With LDA, we obtain for FeCo2PdNi4 [P-4m2] (remark: doubtful: it includes the strain energy of another functional's geometry) a heat of formation of 0.02 eV atom⁻¹.
With LDA, we obtain for Au5In [P2/m] a DOS within ~0.2 eV of EF of 0.309 states/eV per atom.
With rev-vdW-DF2, we obtain for tantalum(IV) sulfide [R-3m] (-2% uniaxial strain parallel to [11-20]) a DOS within ~0.2 eV of EF of 0.487 states/eV per atom, a ⟨vF⟩ of 5.330 10⁵ m/s, an E(ε) − E(0) of 4.196 meV per atom and a uniaxial tensile stress (negative in compression) of -3.351 GPa.
Calculations on C4H6AuF6N2P [Pa-3] with optB88-vdW yield a theoretical min. direct gap of 4.562 eV.
Calculations on CuBrI [Cmc21] (P = 4 GPa) with r2SCAN+D3(BJ) yield an average volume per atom of 23.5 Å³/atom.
Calculations on TiCoIrAl [P4222] with r2SCAN+rVV10 yield a DOS within ~0.4 eV of EF of 0.305 states/eV per atom, a spin polarisation near the Fermi level of 74.70 % and a maximum site-projected spin moment of 1.338 Bohr magnetons.
Calculations on cobalt metal [Cmcm] (ISPIN = 1) with HSE12 yield a DOS within ~0.4 eV of EF of 0.557 states/eV per atom.
Calculations on RbClF [I4/mmm] with HSE06 yield a unit-cell parameter a of 4.022 Å, a c-axis lattice parameter of 19.08 Å, a density ρ of 3.011 g/cm³ and a mean distance to the closest neighbouring atom of 2.431 Å.
Calculations on SrZnF4 [I41/a] (+0.5% biaxial strain in the (100) plane) with r2SCAN yield a c-axis lattice parameter of 11.68 Å, a density ρ of 4.387 g/cm³, a mean distance to the closest neighbouring atom of 2.018 Å, a shortest bond length from Sr to its first coordination sphere of 2.477 Å, a distance from strontium to the furthest atom in its first coordination sphere of 2.515 Å and an out-of-plane strain ε⊥ for the (100) orientation of -0.639 %. As measured, unstrained SrZnF4 (scheelite, I41/a) has a = 5.44, c = 11.645 Å.
With PBEsol, we obtain for vacancy-ordered double perovskite cesium hexabromotellurate [Fm-3m] (-0.75% uniaxial strain parallel to [001]) an average electron effective mass of 0.39 m0.
With rev-vdW-DF2, we obtain for InSb4Te7 [P-3m1] an average volume per atom of 32.2 Å³/atom.
Calculations on TiAg6Al5 [Cmmm] with PBEsol+DMFT yield a largest screened d-shell local moment in the paramagnetic phase of 0.520 Bohr magnetons, a largest instantaneous d-shell magnetic moment of 1.753 Bohr magnetons and a ratio of the quasiparticle effective mass to the band mass of 1.240.
Calculations on Lu4P3Bi [Pm-3m] with MACE-MPA-0 (machine-learned potential) (remark: without LO-TO splitting) yield a highest optical phonon frequency at Γ of 237 cm-1.
With HSE06, we obtain for CdZn2SeTe2 [P3m1] (-0.75% uniaxial strain along [11-20]) a theoretical band gap of 0.98 eV.
With PET-OMat-S+D3(BJ) (machine-learned potential), we obtain for Sc4In3N7 [I4mm] a heat of formation of -1.13 eV atom⁻¹.
Calculations on RbCrS2O8 [P-3] (constrained to the KCrS2O8 lattice) with HSE06 (remark: doubtful) yield a directionally averaged hole effective mass (harmonic mean) of 7.336 m0.